First-principles data

DFT (r2SCAN) run on GdInO6Te in P312 finished: m_e* (∥ ab) = 0.40 m₀, electron effective mass along the c axis = 0.44 m₀